{"compound": "Mo_Si at the (110) twin boundary of MnP-type NiSi", "system": "solute at the Si site with the most free volume, 1 atom per 0.68 nm²", "method": "r2SCAN", "remark": "not checked against measurements", "energy of the segregated solute minus that of the solute on a substitutional site in bulk NiSi [eV]": -0.29}